Relaxed structures from a DFT study of Al(N(CH3)2)2Br adsorbed on Al-terminated D023-ZrAl3(110)

They can include metastable forms and reference structures, such as a clean host or a free molecule. Learned potentials proposed many of the starting structures, and made any amorphous part.

A slab (Al67BrC4H12N2Zr18), relaxed in rev-vdW-DF2 with the first 48 atoms held:
104
Lattice="12.1265 0 0 -0.2084 12.1247 0 0 0 25" pbc="T T F"
Al 6.063 0 6
Al 0.993 1.01 6
Al 8.05 2.021 6
Al 2.979 3.031 6
Al 10.036 4.042 6
Al 4.966 5.052 6
Al -0.104 6.062 6
Al 6.952 7.073 6
Al 1.882 8.083 6
Al 8.938 9.094 6
Al 3.869 10.104 6
Al 10.925 11.114 6
Al 3.529 0.505 7.417
Zr 10.662 1.439 7.417
Zr 5.437 2.602 7.417
Al 0.444 3.537 7.417
Al 7.502 4.546 7.417
Zr 2.508 5.481 7.417
Zr 9.41 6.644 7.417
Al 4.416 7.579 7.417
Al 11.474 8.588 7.417
Zr 6.481 9.523 7.417
Zr 1.256 10.685 7.417
Al 8.389 11.62 7.417
Al 6.063 0 8.834
Al 0.993 1.01 8.834
Al 8.05 2.021 8.834
Al 2.979 3.031 8.834
Al 10.036 4.042 8.834
Al 4.966 5.052 8.834
Al -0.104 6.062 8.834
Al 6.952 7.073 8.834
Al 1.882 8.083 8.834
Al 8.938 9.094 8.834
Al 3.869 10.104 8.834
Al 10.925 11.114 8.834
Zr 3.451 0.581 10.25
Al 10.584 1.516 10.25
Al 5.515 2.525 10.25
Zr 0.522 3.46 10.25
Zr 7.423 4.623 10.25
Al 2.43 5.558 10.25
Al 9.488 6.567 10.25
Zr 4.495 7.502 10.25
Zr 11.396 8.665 10.25
Al 6.403 9.599 10.25
Al 1.334 10.608 10.25
Zr 8.467 11.543 10.25
Al 8.053 2.02 11.558
Al 10.04 4.045 11.638
Al 12.021 6.057 11.555
Al 1.876 8.088 11.586
Al 3.871 10.107 11.587
Al 5.852 12.119 11.583
Al 1.003 1.032 11.724
Al 2.955 3.013 11.724
Al 4.96 5.049 11.687
Al 6.939 7.05 11.726
Al 8.947 9.099 11.697
Al 10.915 11.109 11.713
Zr 5.438 2.58 13.036
Zr 2.488 5.498 13.044
Zr 1.276 10.693 13.041
Zr 10.645 1.451 13.051
Zr 9.428 6.641 13.071
Zr 6.488 9.512 13.063
Al 11.429 8.68 13.347
Al 3.461 0.573 13.42
Al 0.459 3.515 13.412
Al 7.441 4.604 13.388
Al 8.454 11.554 13.403
Al 4.499 7.501 13.467
Al 8.034 1.981 14.178
Al -0.095 6.138 14.187
Al 1.891 8.104 14.236
Al 3.876 10.103 14.24
Al 5.851 12.106 14.233
Al 9.996 4.008 14.423
Al 0.994 1.045 14.545
Al 2.948 3.026 14.546
Al 4.936 5.012 14.454
Al 8.975 9.112 14.474
Al 10.93 11.116 14.522
Al 6.968 7.09 14.688
Al 9.335 6.32 16.002
N 9.856 4.417 16.4
H 7.945 3.498 16.623
H 11.936 4.908 16.579
N 7.468 6.802 16.626
H 6.538 4.887 16.77
H 8.015 8.85 16.942
H 11.519 3.22 16.979
H 9.321 2.497 17.143
C 8.922 3.528 17.123
C 11.179 4.269 17.058
C 6.623 5.822 17.341
C 7.398 8.065 17.403
H 6.356 8.43 17.435
H 5.604 6.227 17.478
Br 10.737 7.573 17.458
H 11.122 4.557 18.12
H 8.781 3.864 18.165
H 7.036 5.594 18.339
H 7.766 7.91 18.43

A slab (Al67BrC4H12N2Zr18), relaxed in rev-vdW-DF2 with the first 48 atoms held:
104
Lattice="12.1265 0 0 -0.2084 12.1247 0 0 0 25" pbc="T T F"
Al 6.063 0 6
Al 0.993 1.01 6
Al 8.05 2.021 6
Al 2.979 3.031 6
Al 10.036 4.042 6
Al 4.966 5.052 6
Al -0.104 6.062 6
Al 6.952 7.073 6
Al 1.882 8.083 6
Al 8.938 9.094 6
Al 3.869 10.104 6
Al 10.925 11.114 6
Al 3.529 0.505 7.417
Zr 10.662 1.439 7.417
Zr 5.437 2.602 7.417
Al 0.444 3.537 7.417
Al 7.502 4.546 7.417
Zr 2.508 5.481 7.417
Zr 9.41 6.644 7.417
Al 4.416 7.579 7.417
Al 11.474 8.588 7.417
Zr 6.481 9.523 7.417
Zr 1.256 10.685 7.417
Al 8.389 11.62 7.417
Al 6.063 0 8.834
Al 0.993 1.01 8.834
Al 8.05 2.021 8.834
Al 2.979 3.031 8.834
Al 10.036 4.042 8.834
Al 4.966 5.052 8.834
Al -0.104 6.062 8.834
Al 6.952 7.073 8.834
Al 1.882 8.083 8.834
Al 8.938 9.094 8.834
Al 3.869 10.104 8.834
Al 10.925 11.114 8.834
Zr 3.451 0.581 10.25
Al 10.584 1.516 10.25
Al 5.515 2.525 10.25
Zr 0.522 3.46 10.25
Zr 7.423 4.623 10.25
Al 2.43 5.558 10.25
Al 9.488 6.567 10.25
Zr 4.495 7.502 10.25
Zr 11.396 8.665 10.25
Al 6.403 9.599 10.25
Al 1.334 10.608 10.25
Zr 8.467 11.543 10.25
Al 3.867 10.1 11.535
Al 6.063 0.005 11.584
Al 8.055 2.023 11.589
Al 10.034 4.034 11.585
Al -0.098 6.065 11.575
Al 1.889 8.084 11.646
Al 1.014 1.035 11.73
Al 2.976 3.039 11.71
Al 4.977 5.077 11.731
Al 6.929 7.052 11.725
Al 8.931 9.086 11.668
Al 10.917 11.113 11.679
Zr 5.463 2.605 13.041
Zr 9.416 6.614 13.033
Zr 6.455 9.535 13.039
Zr 1.253 10.68 13.045
Zr 10.683 1.437 13.081
Zr 2.491 5.503 13.071
Al 3.454 0.609 13.325
Al 11.421 8.621 13.33
Al 7.44 4.61 13.414
Al 4.434 7.55 13.436
Al 8.43 11.561 13.368
Al 0.542 3.436 13.515
Al 3.869 10.167 14.134
Al 6.063 0.016 14.229
Al 8.066 2.022 14.243
Al 10.046 4.029 14.239
Al 12.017 6.036 14.208
Al 8.913 9.049 14.425
Al 3.024 3.055 14.513
Al 6.932 7.062 14.548
Al 1.858 8.1 14.464
Al 10.85 11.134 14.481
Al 4.981 5.085 14.553
Al 1.08 0.947 14.736
Al 0.993 10.468 15.859
H 3.429 12.029 16.28
N 1.701 8.714 16.461
N 1.545 0.166 16.614
H 3.693 9.488 16.619
H 11.99 7.678 16.765
C 2.955 0.338 17.028
Br 10.785 10.303 16.979
H 3.208 1.409 17.126
C 3.013 8.793 17.143
C 0.843 7.795 17.246
H 3.505 7.804 17.16
H 11.772 0.816 17.335
H 1.325 6.803 17.309
C 0.697 0.814 17.643
H 1.024 1.862 17.772
H 2.928 11.977 18.004
H 2.896 9.147 18.182
H 0.684 8.177 18.269
H 0.781 0.302 18.617

A slab (Al67BrC4H12N2Zr18), relaxed in rev-vdW-DF2 with the first 48 atoms held:
104
Lattice="12.1265 0 0 -0.2084 12.1247 0 0 0 25" pbc="T T F"
Al 6.063 0 6
Al 0.993 1.01 6
Al 8.05 2.021 6
Al 2.979 3.031 6
Al 10.036 4.042 6
Al 4.966 5.052 6
Al -0.104 6.062 6
Al 6.952 7.073 6
Al 1.882 8.083 6
Al 8.938 9.094 6
Al 3.869 10.104 6
Al 10.925 11.114 6
Al 3.529 0.505 7.417
Zr 10.662 1.439 7.417
Zr 5.437 2.602 7.417
Al 0.444 3.537 7.417
Al 7.502 4.546 7.417
Zr 2.508 5.481 7.417
Zr 9.41 6.644 7.417
Al 4.416 7.579 7.417
Al 11.474 8.588 7.417
Zr 6.481 9.523 7.417
Zr 1.256 10.685 7.417
Al 8.389 11.62 7.417
Al 6.063 0 8.834
Al 0.993 1.01 8.834
Al 8.05 2.021 8.834
Al 2.979 3.031 8.834
Al 10.036 4.042 8.834
Al 4.966 5.052 8.834
Al -0.104 6.062 8.834
Al 6.952 7.073 8.834
Al 1.882 8.083 8.834
Al 8.938 9.094 8.834
Al 3.869 10.104 8.834
Al 10.925 11.114 8.834
Zr 3.451 0.581 10.25
Al 10.584 1.516 10.25
Al 5.515 2.525 10.25
Zr 0.522 3.46 10.25
Zr 7.423 4.623 10.25
Al 2.43 5.558 10.25
Al 9.488 6.567 10.25
Zr 4.495 7.502 10.25
Zr 11.396 8.665 10.25
Al 6.403 9.599 10.25
Al 1.334 10.608 10.25
Zr 8.467 11.543 10.25
Al 6.063 0.01 11.59
Al 8.04 2.021 11.59
Al 10.04 4.042 11.585
Al -0.097 6.062 11.579
Al 1.883 8.076 11.579
Al 3.869 10.1 11.585
Al 0.986 0.998 11.677
Al 2.963 3.022 11.719
Al 4.975 5.069 11.719
Al 6.965 7.08 11.677
Al 8.963 9.114 11.722
Al 10.905 11.09 11.722
Zr 10.627 1.442 13.029
Zr 9.448 6.633 13.039
Zr 6.478 9.557 13.029
Zr 1.268 10.648 13.039
Zr 5.42 2.62 13.084
Zr 2.519 5.471 13.118
Al 0.506 3.445 13.339
Al 4.509 7.518 13.338
Al 3.455 0.557 13.422
Al 7.448 4.62 13.422
Al 11.428 8.633 13.435
Al 8.444 11.566 13.401
Al 6.055 0.018 14.245
Al 8.032 2.029 14.245
Al 10.038 4.034 14.232
Al -0.093 6.034 14.237
Al 1.91 8.072 14.236
Al 3.876 10.102 14.232
Al 0.937 0.946 14.423
Al 7.015 7.131 14.423
Al 8.958 9.118 14.538
Al 10.901 11.095 14.538
Al 2.926 2.953 14.624
Al 5.043 5.107 14.624
Al 2.802 5.192 16.141
H 0.406 3.697 16.32
H 4.254 7.616 16.319
N 2.489 3.283 16.571
N 4.706 5.54 16.571
H 0.775 2.05 16.903
H 5.907 7.276 16.902
C 1.074 3.115 16.971
C 4.848 6.958 16.971
H 4.328 2.346 17.101
H 5.677 3.719 17.101
H 2.871 1.43 17.522
C 3.304 2.445 17.478
C 5.559 4.741 17.478
H 6.566 5.192 17.522
Br 1.489 6.482 17.62
H 0.925 3.452 18.011
H 4.509 7.101 18.01
H 3.325 2.855 18.502
H 5.149 4.712 18.502

A slab (Al67BrC4H12N2Zr18), relaxed in rev-vdW-DF2 with the first 48 atoms held:
104
Lattice="12.1265 0 0 -0.2084 12.1247 0 0 0 25" pbc="T T F"
Al 6.063 0 6
Al 0.993 1.01 6
Al 8.05 2.021 6
Al 2.979 3.031 6
Al 10.036 4.042 6
Al 4.966 5.052 6
Al -0.104 6.062 6
Al 6.952 7.073 6
Al 1.882 8.083 6
Al 8.938 9.094 6
Al 3.869 10.104 6
Al 10.925 11.114 6
Al 3.529 0.505 7.417
Zr 10.662 1.439 7.417
Zr 5.437 2.602 7.417
Al 0.444 3.537 7.417
Al 7.502 4.546 7.417
Zr 2.508 5.481 7.417
Zr 9.41 6.644 7.417
Al 4.416 7.579 7.417
Al 11.474 8.588 7.417
Zr 6.481 9.523 7.417
Zr 1.256 10.685 7.417
Al 8.389 11.62 7.417
Al 6.063 0 8.834
Al 0.993 1.01 8.834
Al 8.05 2.021 8.834
Al 2.979 3.031 8.834
Al 10.036 4.042 8.834
Al 4.966 5.052 8.834
Al -0.104 6.062 8.834
Al 6.952 7.073 8.834
Al 1.882 8.083 8.834
Al 8.938 9.094 8.834
Al 3.869 10.104 8.834
Al 10.925 11.114 8.834
Zr 3.451 0.581 10.25
Al 10.584 1.516 10.25
Al 5.515 2.525 10.25
Zr 0.522 3.46 10.25
Zr 7.423 4.623 10.25
Al 2.43 5.558 10.25
Al 9.488 6.567 10.25
Zr 4.495 7.502 10.25
Zr 11.396 8.665 10.25
Al 6.403 9.599 10.25
Al 1.334 10.608 10.25
Zr 8.467 11.543 10.25
Al 6.067 0 11.646
Al 8.051 2.021 11.561
Al 10.04 4.046 11.552
Al -0.098 6.065 11.585
Al 1.88 8.078 11.585
Al 3.87 10.109 11.576
Al 1.006 1.021 11.707
Al 2.98 3.025 11.687
Al 4.987 5.071 11.731
Al 6.945 7.078 11.711
Al 8.945 9.12 11.731
Al 10.903 11.099 11.721
Zr 10.658 1.454 13.027
Zr 5.47 2.595 13.046
Zr 9.428 6.648 13.041
Zr 1.249 10.666 13.037
Zr 2.525 5.468 13.073
Zr 6.451 9.54 13.078
Al 3.485 0.523 13.29
Al 0.504 3.477 13.38
Al 7.43 4.642 13.387
Al 11.401 8.659 13.423
Al 4.507 7.466 13.514
Al 8.383 11.605 13.455
Al 8.142 2.078 14.238
Al 10.073 4.071 14.181
Al -0.084 6.071 14.234
Al 1.878 8.072 14.236
Al 3.835 10.059 14.213
Al 2.956 2.984 14.435
Al 5.938 0.014 14.47
Al 1.004 1.011 14.507
Al 6.984 7.092 14.516
Al 10.895 11.123 14.543
Al 8.941 9.128 14.553
Al 4.935 4.96 14.759
Al 5.926 2.529 15.863
H 3.522 0.878 16.306
N 5.638 0.625 16.427
N 5.225 4.215 16.686
C 4.272 0.374 16.935
Br 8.235 2.65 16.87
H 3.283 3.341 16.92
H 3.834 11.416 16.928
H 7.397 12.077 16.929
H 7.049 5.28 16.961
H 6.077 10.953 17.348
C 6.371 12.018 17.312
C 3.972 4.022 17.45
C 6.109 5.087 17.494
H 3.442 4.981 17.588
H 5.606 6.052 17.684
H 4.171 0.737 17.974
H 6.565 0.299 18.338
H 4.185 3.587 18.443
H 6.352 4.62 18.463

A slab (Al67BrC4H12N2Zr18), relaxed in rev-vdW-DF2 with the first 48 atoms held:
104
Lattice="12.1265 0 0 -0.2084 12.1247 0 0 0 25" pbc="T T F"
Al 6.063 0 6
Al 0.993 1.01 6
Al 8.05 2.021 6
Al 2.979 3.031 6
Al 10.036 4.042 6
Al 4.966 5.052 6
Al -0.104 6.062 6
Al 6.952 7.073 6
Al 1.882 8.083 6
Al 8.938 9.094 6
Al 3.869 10.104 6
Al 10.925 11.114 6
Al 3.529 0.505 7.417
Zr 10.662 1.439 7.417
Zr 5.437 2.602 7.417
Al 0.444 3.537 7.417
Al 7.502 4.546 7.417
Zr 2.508 5.481 7.417
Zr 9.41 6.644 7.417
Al 4.416 7.579 7.417
Al 11.474 8.588 7.417
Zr 6.481 9.523 7.417
Zr 1.256 10.685 7.417
Al 8.389 11.62 7.417
Al 6.063 0 8.834
Al 0.993 1.01 8.834
Al 8.05 2.021 8.834
Al 2.979 3.031 8.834
Al 10.036 4.042 8.834
Al 4.966 5.052 8.834
Al -0.104 6.062 8.834
Al 6.952 7.073 8.834
Al 1.882 8.083 8.834
Al 8.938 9.094 8.834
Al 3.869 10.104 8.834
Al 10.925 11.114 8.834
Zr 3.451 0.581 10.25
Al 10.584 1.516 10.25
Al 5.515 2.525 10.25
Zr 0.522 3.46 10.25
Zr 7.423 4.623 10.25
Al 2.43 5.558 10.25
Al 9.488 6.567 10.25
Zr 4.495 7.502 10.25
Zr 11.396 8.665 10.25
Al 6.403 9.599 10.25
Al 1.334 10.608 10.25
Zr 8.467 11.543 10.25
Al 8.048 2.025 11.551
Al 10.035 4.041 11.626
Al -0.104 6.063 11.626
Al 1.878 8.085 11.551
Al 3.874 10.106 11.581
Al 5.853 12.12 11.581
Al 1.001 1.036 11.722
Al 2.954 3.024 11.722
Al 4.975 5.064 11.712
Al 6.953 7.052 11.722
Al 8.959 9.093 11.721
Al 10.913 11.105 11.712
Zr 10.636 1.437 13.046
Zr 5.423 2.587 13.037
Zr 2.51 5.508 13.047
Zr 1.272 10.7 13.036
Zr 9.44 6.614 13.095
Zr 6.497 9.507 13.062
Al 7.44 4.574 13.324
Al 11.446 8.649 13.322
Al 3.449 0.584 13.431
Al 0.412 3.569 13.44
Al 4.514 7.505 13.417
Al 8.464 11.524 13.417
Al 8.002 1.936 14.167
Al 1.967 8.133 14.167
Al 3.887 10.12 14.229
Al 5.839 12.107 14.229
Al 9.9 3.94 14.399
Al -0.004 6.202 14.4
Al 0.977 1.055 14.541
Al 2.934 3.047 14.541
Al 4.98 5.047 14.533
Al 10.93 11.101 14.532
Al 6.974 7.056 14.565
Al 8.956 9.073 14.563
Al 9.889 6.172 16.041
H 7.504 4.641 16.286
H 11.367 8.589 16.275
N 9.606 4.241 16.379
N 11.813 6.497 16.379
H 7.931 2.958 16.713
H 0.932 8.202 16.704
H 11.481 3.296 16.776
C 8.22 4.02 16.846
H 0.675 4.647 16.789
C -0.123 7.89 16.839
H 10.057 2.354 17.225
C 10.477 3.375 17.206
C 0.571 5.652 17.213
H 1.582 6.096 17.232
Br 8.704 7.329 17.745
H 8.132 4.273 17.916
H 11.748 7.979 17.908
H 10.545 3.745 18.243
H 0.2 5.58 18.249
